crystal, symmetry, functional, volume [Å³/atom]
GaAl2PAs2, #119, PBE+D3(BJ), 22.0